Computed values

We ran GGA-PBEsol on LaPt5As in P4/mmm and found that its bulk modulus B_0 is 181 GPa.